r2SCAN+rVV10 predicts that tetragonal Sr4LaSe5 in I4/mmm has a bare conduction-electron plasma energy Ep of 2.22 eV, a smallest principal Drude plasma energy ħω_p of 0.69 eV, an energy of the lowest-lying plasmon of 1.10 eV, an interband transition threshold of 1.39 eV, a width of the transparent region above the plasmon frequency of 0.29 eV and a total solar absorptance of an opaque surface of 78 %. r²SCAN predicts that Nb5IrPt4 in P4/mmm has a bare conduction-electron plasma energy Ep of 6.12 eV, a smallest principal Drude plasma energy ħω_p of 4.70 eV, an energy of the lowest-lying plasmon of 13.46 eV, a −Re(ε)/Im(ε) at a wavelength of 633 nm of 0.13, a total solar absorptance of an opaque surface of 36 % and a light transmittance τv of a 10 nm layer of 15 %. r²SCAN predicts that tetragonal Sr2PdCu3Sn4 in P-4m2 has a bare conduction-electron plasma energy Ep of 5.21 eV, a smallest principal Drude plasma energy ħω_p of 3.24 eV, an energy of the lowest-lying plasmon of 12.21 eV, a −Re(ε)/Im(ε) at a wavelength of 633 nm of 0.98, a total solar absorptance of an opaque surface of 35 % and a light transmittance τv of a 10 nm layer of 48 %. r²SCAN predicts that orthorhombic Sr2Ag3In2 in Cmcm has a bare conduction-electron plasma energy Ep of 3.61 eV, a smallest principal Drude plasma energy ħω_p of 2.86 eV, an energy of the lowest-lying plasmon of 9.02 eV, a −Re(ε)/Im(ε) at a wavelength of 633 nm of 0.23, a total solar absorptance of an opaque surface of 37 % and a light transmittance τv of a 10 nm layer of 29 %. r²SCAN predicts that monoclinic PdAg2 in C2/m has a bare conduction-electron plasma energy Ep of 6.75 eV, a smallest principal Drude plasma energy ħω_p of 6.56 eV, a −Re(ε)/Im(ε) at a wavelength of 633 nm of 0.49, a total solar absorptance of an opaque surface of 32 %, a light transmittance τv of a 10 nm layer of 31 % and a width of the energy range where the principal components of Re ε differ in sign of 0.00 eV. r²SCAN gives Sr2InGa2 in P4/mbm a bare conduction-electron plasma energy Ep of 3.97 eV, a smallest principal Drude plasma energy ħω_p of 2.09 eV, an energy of the lowest-lying plasmon of 11.03 eV, a −Re(ε)/Im(ε) at a wavelength of 633 nm of 0.34, a total solar absorptance of an opaque surface of 41 % and a light transmittance τv of a 10 nm layer of 31 %. r2SCAN+rVV10 gives orthorhombic Y5Ni2Te2 in Cmcm a bare conduction-electron plasma energy Ep of 1.69 eV, a smallest principal Drude plasma energy ħω_p of 1.35 eV, an energy of the lowest-lying plasmon of 14.37 eV, a total solar absorptance of an opaque surface of 52 %, a light transmittance τv of a 10 nm layer of 40 % and a width of the energy range where the principal components of Re ε differ in sign of 0.00 eV. r²SCAN predicts that tetragonal Y5Ru4Rh in P4/mmm has a bare conduction-electron plasma energy Ep of 5.94 eV, a smallest principal Drude plasma energy ħω_p of 5.30 eV, an energy of the lowest-lying plasmon of 11.56 eV, a −Re(ε)/Im(ε) at a wavelength of 633 nm of 0.17, a total solar absorptance of an opaque surface of 40 % and a light transmittance τv of a 10 nm layer of 40 %.